amorphous Ga-Zn-O with Ga:Zn = 1:5, Zn atom (neighbours O at 1.77 and 1.80 Å; nearest metal Zn at 2.86 Å; 2.45 Å from the defect) at an O vacancy (charge +2; the missing O was bonded to 1 Ga and 2 Zn; nearest metals Ga at 1.8 Å, Zn at 2.1 Å, Zn at 2.5 Å, Zn at 3.2 Å and Zn at 3.6 Å) by HSE06 ΔSCF on r2SCAN geometries (remark: not checked against measurements; a learned potential made the glass; without the cell's charged background, about 0.2 eV higher per unit of positive charge) -> core-level Zn 2p binding-energy shift (relative to its element's mean in the defect-free film) 1.14 eV
amorphous oxide with a metal composition of In:Ga:Zn = 1:1:4, O atom (bonded to 1 In and 3 Zn; 3.44 Å from the defect) at an O vacancy with one H 2.9 Å away (charge -1; as H on metal; the missing O was bonded to 4 Zn; the metals nearest to the vacant site are Zn at 1.1 Å, Zn at 1.6 Å, Zn at 2.2 Å, Zn at 3.2 Å and Zn at 3.3 Å) by LAK on r2SCAN geometries (remark: such values missed their lab check; a learned potential made the glass; metals trap two of the electrons, and in HSE06 such forms are almost never as stable as charge +1; includes a lasting rearrangement of the glass) -> quadrupole coupling C_Q of ¹⁷O 2.54 MHz
KTaO3 (perovskite, 8 f.u. cell, 2 Nb in place of Ta), single quasirandom supercell, lattice fixed at its zero-stress parameters, P4mm phase, a ≤ b ≤ c in pseudocubic notation, single-domain state at 0 K by DFT-LDA (remark: the same calculation in r2SCAN+rVV10 missed its lab check; functionals disagree on how polar it is; the cell is polar, so this may be a frozen ferroelectric's response; the soft mode is very sensitive to the pseudopotentials) -> permittivity between fields of ±1 MV/cm (along b) 159, polarization induced by 1 MV/cm (along b) 13.99 μC/cm², energy density stored at 1 MV/cm (along b) 4.68 J/cm³
amorphous Ga-Zn-O with Ga:Zn = 1:2, Zn atom (bonded to 4 O; 3.88 Å from the defect) at an O vacancy with one H 4.0 Å away (charge -1; as H on metal; the missing O was bonded to 1 Ga and 2 Zn; the metals nearest to the vacant site are Zn at 1.4 Å, Zn at 1.7 Å, Ga at 2.1 Å, Ga at 3.1 Å and Zn at 3.2 Å) by HSE06 on r2SCAN geometries (remark: such values missed their lab check; a learned potential made the glass; metals trap two of the electrons, and in HSE06 such forms are almost never as stable as charge +1) -> quadrupole coupling C_Q of ⁶⁷Zn -18.6 MHz
near-interfacial V_O defect with one N atom added, a-Al2O3 on a-InGaZnO4, 0.6 Å deep in a-Al2O3, measured from interface 1 by r²SCAN (remark: one site in one model; one charge is only metastable; the passivant doesn't stay bonded at the defect; the defect moves or rebonds away from this site; includes a wider rearrangement of the stack; its depth differs with its charge; the same calculation in HSE06 missed its lab check) -> transition level above valence band of amorphous InGaZnO4 (+4/+3) 1.82 eV
gaseous WCl(NH2), name: amidochlorotungsten by G0W0@ωB97X-D3(BJ)//ωB97X-D3(BJ) (remark: not checked against measurements; a ground state's spin is unsure) -> binding energy of occupied level 13 (counted from the highest, with levels of like energy grouped) 16.9 eV, binding energy of occupied level 14 (counted from the highest, with levels of like energy grouped) 23.9 eV, binding energy of occupied level 15 (counted from the highest, with levels of like energy grouped) 26.5 eV
reaction Ir(C2H4)2(acac)* → Ir(CH3C(O)CHC(CH2)O)(C2H4)2* + H* on Ir(100), acac: acetylacetonate by harmonic transition-state theory on rev-vdW-DF2 (remark: this method missed its lab check on barriers; a bond is so stretched that an adsorbate may be little more than its pieces; it probably has a faster way to split) -> log10 of the backward rate constant in s⁻¹ (300 °C, per site at unit coverages) -0.7
α-cristobalite SiO2(101) with 4.9 single Si-OH groups per nm², reaction O-GaEt2* + OH → O-GaEt(OH)* + Et (ligand's substitution by a radical; following O-H* + GaEt3 → O-GaEt2* + C2H6; the grafted Ga is bonded to one O and one OH of the surface), periodic surface cell, 1.63 nm² by ωB97M-V//r2SCAN+rVV10 with a CCSD(T) cluster correction (remark: not checked against measurements; an electron probably moves on adsorption; the surface has already gained unpaired spins) -> adsorption energy before reaction (negative if bound) -1.98 eV
zinc-blende ZnS, missing zinc atom neighboring a substitutional sodium impurity at the zinc site, minimum-energy configuration at every charge state by DD-r2SCAN (remark: not checked against measurements) -> relaxation volume (charge -1, Fermi level at the valence band top) 3.4 Å³, relaxation volume (charge -1, Fermi level at the conduction band bottom) -6.5 Å³, slope of the formation energy with tensile biaxial strain in the (001) plane (charge -1, Fermi level at the valence band top, minimum over orientations) -64 meV/%, slope of the formation energy with tensile biaxial strain in the (001) plane (charge -1, Fermi level at the valence band top, maximum over orientations) 87 meV/%, slope of the formation energy with tensile strain under uniaxial stress along [110] (charge -1, Fermi level at the valence band top, minimum over orientations) -41 meV/%, slope of the formation energy with tensile strain under uniaxial stress along [110] (charge -1, Fermi level at the valence band top, maximum over orientations) 95 meV/%
polar orthorhombic (Pca21) HfO2 with Ba on 6.25% of the cation sites and Mo on 6.25% of the cation sites, stress-free, one SQS (Hf28Ba2Mo2O64), homogeneous switching, polar layers become spacers and spacers become polar by r2SCAN+rVV10 -> mean travel of the anions relative to the cations 0.548 Å, effective charge of an anion over its travel -1.97 e
H interstitial near where Al2O3 meets the (0001) face of Al0.25Ga0.75N, 4.6 Å on the Al2O3 side of interface 2 (N-face Al0.25Ga0.75N(000-1)/a-Al2O3), bonded to 1 O at charge +1 and 2 Al at charge -1, E_F = VBM(Al0.25Ga0.75N), reservoir: H2 molecules by r²SCAN (remark: one site in one model; its depth differs with its charge; not checked against measurements) -> formation energy (charge +1) -1.77 eV
reaction Ti(CH3)(NH3)Cp2* → Ti(CH3)Cp2* + NH3* on N/Ti-terminated TiN(100) by harmonic transition-state theory on optB88-vdW//rev-vdW-DF2 (remark: the same calculation in rev-vdW-DF2 missed its lab check on barriers) -> log10 of the forward rate constant in s⁻¹ (200 °C) 10.2, log10 of the forward rate constant in s⁻¹ (300 °C) 10.8, log10 of the forward rate constant in s⁻¹ (400 °C) 11.2, log10 of the backward rate constant in s⁻¹ (300 °C, per site at unit coverages) 1.5
(100) germanium with a 2×1 dimer reconstruction and every dimer atom singly H-terminated, etch step (*Ge)GeF3 → *GeF + GeF2(g) (GeF2 leaving; once the site has reacted with 2 HF), supercell cross-section 1.28 nm² by HSE06-D3(BJ)//r2SCAN+rVV10 with a ωB97M-V cluster correction (remark: r2SCAN+rVV10 missed its lab check on desorption; may include the relief of strain in an etched pit) -> reaction energy (to the separated products) 1.00 eV
amorphous oxide with a metal composition of In:Ga:Zn = 2:3:1, Zn atom (bonded to 4 O; 3.94 Å from the defect) at an O vacancy holding one H (charge +1; as H on metal; the missing O was bonded to 3 In and 1 Ga; nearest metals In at 2.3 Å, In at 2.4 Å, Ga at 2.4 Å, In at 2.5 Å and Ga at 2.8 Å) by r²SCAN (remark: not checked against measurements; a learned potential made the glass; without the cell's charged background, about 0.2 eV higher per unit of positive charge; with the core hole its sign may differ) -> initial-state Zn 1s binding-energy shift (relative to its element's mean in the defect-free film) 0.26 eV, initial-state Zn 1s binding-energy shift (relative to the same atom without the defect) 0.04 eV
a free-standing (-101) film of 8 cation layers cut from monoclinic (P21/c) HfO2, with 3 HCl taken up on each face per 35 Å² cell by one-shot HSE06 on r2SCAN+rVV10 orbitals and geometries (remark: not checked against measurements; some molecules are loosely bound and turn easily; sensitive to the arrangement of H; the k-mesh can miss a band edge) -> electron affinity (from the bulk band edge, mean of both faces) 3.77 eV
bare cobalt (0001) substrate, band of the Mo-F stretch of F bonded to Mo (one mode per cell) at the reacting site after the step MoF6 → MoF5* + F*, supercell cross-section 0.8 nm² by r2SCAN+rVV10 (remark: the product may have lower forms) -> mean length of the stretching bonds 1.846 Å, Cartesian force constant between the bond's two atoms (along the bond) 24.8 eV/Å²
amorphous In-Ga-O with In:Ga = 2:1, O atom (neighbours In at 2.07 Å (which has 5 O), In at 2.08 Å (5 O), In at 2.11 Å (6 O)), no defects, quench #6, broadening = 1 eV, energy calibrated to expt. ZnO peak by r2SCAN with a full core hole (remark: such values missed their lab check; a learned potential made the glass) -> peak energy of the O K-edge absorption (5th of 5 peaks) 547.1 eV
the reaction Rh(hfac)(CO)2(g) + 10 H2O(g) → Rh(s) + 7 CO2(g) + 15/2 H2(g) + 6 HF(g), hfac: hexafluoroacetylacetonate by optB88-vdW//rev-vdW-DF2 (remark: this method missed its lab check, putting depositions too far uphill) -> electronic reaction energy -0.47 eV, reaction free energy with each gas at 1 bar (200 °C) -7.57 eV, reaction free energy with each gas at 1 bar (300 °C) -8.72 eV, reaction free energy with each gas at 1 bar (400 °C) -9.89 eV
amorphous oxide with a metal composition of In:Ga:Zn = 2:1:3, In atom (bonded to 6 O; 2.67 Å from the defect) at interstitial H (charge +1; as a hydroxyl; nearest metals Zn at 2.4 Å, Ga at 2.4 Å, In at 2.4 Å, Zn at 2.6 Å and In at 2.7 Å) by LAK on r2SCAN geometries (remark: such values missed their lab check, which had only other elements; a learned potential made the glass; includes a lasting rearrangement of the glass) -> quadrupole coupling C_Q of ¹¹⁵In 220 MHz
α-alumina, substitutional germanium impurity at the aluminum site neighboring a substitutional carbon impurity at the oxygen site, charge 0, C1 symmetry, atom: the defect's C, with 1 Ge and 3 Al as neighbours by r²SCAN -> on-site force constant (stiffest axis, with all other atoms held) 37.9 eV/Å², on-site force constant (middle axis, with all other atoms held) 25.6 eV/Å², on-site force constant (softest axis, with all other atoms held) 12.1 eV/Å²
•N≡Ga3 dangling bond with an added F, near the interface of Al2SiO5 on GaN(0001), at a depth of 1.2 Å in GaN, measured from interface 2 between its N face (000-1) and Al2SiO5 by HSE (remark: one site in one model; the passivant doesn't stay bonded at the defect; the defect moves or rebonds away from this site; its depth differs with its charge) -> net spin moment (charge state -2) 0.00 μB, length of the F atom's shortest bond, to Al (charge state -2) 1.692 Å, intrinsic atomic orbital (IAO) charge of the F atom (charge state -2) -0.59 e
rutile titanium dioxide, substitutional cobalt impurity at the titanium site, charge +2, spin 3/2, about Cs symmetry, nucleus: Ti with 6 O at 1.82 to 2.17 Å, 2.17 Å from the atom with the most spin by HSE (remark: hardly checked against measurements for such a metal; a lower, rearranged state exists) -> principal ⁴⁷Ti hyperfine value (smallest in size) 1.80 MHz, principal ⁴⁷Ti hyperfine value (middle in size) 1.98 MHz, principal ⁴⁷Ti hyperfine value (largest in size) 2.02 MHz, core-polarization part of the isotropic ⁴⁷Ti hyperfine coupling -0.47 MHz
amorphous In-Ga-O with In:Ga = 1:5, O atom (bonded to 3 Ga; 3.47 Å from the defect) at interstitial H (charge -1; as H on metal; nearest metals In at 1.8 Å, In at 2.0 Å, Ga at 2.8 Å, Ga at 2.8 Å and In at 3.2 Å) by r²SCAN (remark: not checked against measurements; a learned potential made the glass; usually not the lowest form at this charge; includes a lasting rearrangement of the glass; without the cell's charged background, about 0.2 eV higher per unit of positive charge; with the core hole its sign may differ) -> initial-state O 1s binding-energy shift (relative to its element's mean in the defect-free film) 0.57 eV, initial-state O 1s binding-energy shift (relative to the same atom without the defect) 0.16 eV
cubic Y2O3 in Ia-3, Ca on Y's site next to Si on Y's site, in its lowest form at each charge by HSE (remark: not checked against measurements) -> relaxation volume (charge +1, Fermi level at the valence band top) -8.0 Å³, relaxation volume (charge +1, Fermi level at the conduction band bottom) -3.4 Å³
polar orthorhombic ZrO2 (space group Pca2₁), (101) film, +2% biaxial strain, homogeneous switching via Pbcm with O crossing the cation planes by GGA-PBEsol (remark: not checked against measurements) -> switching barrier 165.7 meV per formula unit, spontaneous polarization (half the charge switched along c) 69.9 μC/cm²
ordered Hf0.5Zr0.5O2 in Pc, monoclinic, substitutional carbon impurity at the oxygen site, at an O site coordinated by 2 Hf and 2 Zr (mean distance 2.19 Å), magnetic moment 1 μB in charge state +3 and 0 μB in charge state +2 by HISS (remark: it has rearranged away from the named sites) -> mass-weighted displacement ΔQ between the charge states (+3/+2) 2.88 amu^½ Å, largest displacement of an atom between the charge states (+3/+2) 0.16 Å
trimolybdenum silicide in Pm-3n, cubic, substitutional calcium impurity at the silicon site by PBEsol on r2SCAN geometries (remark: not checked against measurements) -> solution energy (against bulk Ca and bulk Si) 5.23 eV
the reactant complex of the gas-phase protolysis Nb(CH3)3Cl2 + HCOOH → Nb(HCOO)(CH3)2Cl2 + CH4, singlet by ωB97X-D3(BJ) -> entropy at 298 K and 1 bar relative to the separated reactants -162.7 J/(mol K), Cl-H distance (additional bond between the two reactants) 2.13 Å, Cl-H Mayer bond order (additional bond between the two reactants) 0.13, total Hirshfeld charge on the first reactant's atoms -0.09 e
O_i point defect near the interface of a-Al2O3 on a-In3GaZn2O8, 2.2 Å into amorphous Al2O3 from interface 1, bonded to 1 Al + 1 In + 1 O at charge +2 and to 2 Al + 1 In at charge -2 by HSE (remark: one site in one model) -> net spin moment (charge state +2) 0.00 μB, length of the O atom's shortest bond, to O (charge state +2) 1.398 Å, intrinsic atomic orbital (IAO) charge of the O atom (charge state +2) -0.38 e
gas-phase reaction HfCl3(O2CH) → HfCl3 + O2CH by a collision-limit estimate on CCSD(T)//PBE0-D3(BJ) (remark: not checked against measurements; a large T1 diagnostic; the program warned about an electronic state) -> log10 of an upper bound on the high-pressure rate constant in s⁻¹ (200 °C) -42.0, log10 of an upper bound on the high-pressure rate constant in s⁻¹ (300 °C) -31.4, log10 of an upper bound on the high-pressure rate constant in s⁻¹ (400 °C) -24.0
Re diffusion along the Σ7 (21-30)[0001] symmetric tilt grain boundary in hcp Ru by RPBE (remark: the same calculation in r2SCAN missed its lab check; may depend on the cell's width) -> activation energy in the easiest direction minus the bulk's -2.67 eV, activation energy in the easiest direction minus the bulk's, plus the segregation energy -2.79 eV
magnesium oxide, substitutional lanthanum impurity at the magnesium site, in the q = +1 charge state by r2SCAN + T-matrix (remark: not checked against measurements; the defect's scattering is probably a little low; a charged defect's resonance can depend on the cell's size) -> lowest resonant phonon-scattering frequency (sharp or broad, from the scattering phase shifts) 3.8 THz